DFT results

| Crystal | System | Theory | Minimum adsorbate–surface Ni–Si distance [Å] | Minimum Ni-Ni bond length between adsorbate and surface [Å] | Minimum adsorbate–surface C–Ni distance [Å] | Minimum adsorbate–surface C–Si distance [Å] | Longest Ni-C bond length in the adsorbate [Å] | Maximum C-C bond length within the adsorbate [Å] |
|---|---|---|---|---|---|---|---|---|
| Ni(CH2CHCH2)2 on nickel-terminated δ-Ni2Si(100) (axes b < a < c) with a pre-existing chlorine coverage of 5.7 atoms per nm² | cell cross-section 1.05 nm^2 | rev-vdW-DF2 | 2.40 | 2.57 | 2.08 | 2.23 | 2.12 | 1.46 |